Calculated properties

r²SCAN+SOC run on PuRh₃ (space group Pm3̄m, no. 221), +3.6% isotropic strain within the (111) plane finished: calculated band gap Eg = 0.00 eV [measured: unstrained PuRh3 (AuCu3 type, Pm-3m): band gap = 0 eV (metallic, no gap)]
r²SCAN run on Fr₂Ni₂Br₃Cl₃ (space group R3̄m, no. 166) finished: calculated band gap Eg = 0.57 eV
LDA (VWN) run on VW4S6Se4 (space group P3m1) finished: calculated band gap Eg = 0.00 eV
r²SCAN run on Sr₂IrPtGa₄ (space group Amm2, no. 38), +1.5% biaxial strain parallel to (001), zero out-of-plane strain finished: calculated band gap Eg = 0.00 eV
HSE run on HfTi3P2 (space group I4mm) finished: calculated band gap Eg = 0.00 eV
HSE run on LiAgIn₂Se₄ (space group I4̄, no. 82), -1% isotropic strain within the (100) plane finished: calculated band gap Eg = 1.81 eV
LAK run on AlNb₃ (space group Immm, no. 71), same cell size and shape as AlW₃ finished: calculated band gap Eg = 0.00 eV [measured: unstrained AlNb3 (phase not stated): band gap = 0 eV (a metal, no gap)]
PBEsol+DMFT run on Pd3ZnO6 (space group Cmmm), -1% uniaxial strain along [010] finished: calculated band gap Eg = 0.83 eV